We ran LC-ωPBE-D3(BJ)/SMD//B3LYP-D4 with no outer waters on the aqueous complexation of [Co(H₂O)₆]²⁺ by C₂H₇NO yielding [Co(C₂H₇NO)(H₂O)₄]²⁺ + 2 H₂O (ligand, in any protonation state: ethanolamine) (remark: the same calculation in ωB97M-V/SMD missed its lab check; the method's mean absolute error on like measurements is 8.8 log units) and found that its log stability constant (log₁₀ K) at 25 °C is 8.4.
We ran ωB97M-V/SMD//B3LYP-D4 with no outer waters on the aqueous complexation of [Pt(H₂O)₄]²⁺ by C₂H₈N₂ yielding [Pt(C₂H₈N₂)(H₂O)₂]²⁺ + 2 H₂O (ligand, in any protonation state: ethylenediamine) (remark: this method missed its lab check; the method's mean absolute error on like measurements is 8.1 log units) and found that its log stability constant (log₁₀ K) at 25 °C is 35.6 and its ΔG°_rxn(25 °C) is -203.1 kJ/mol.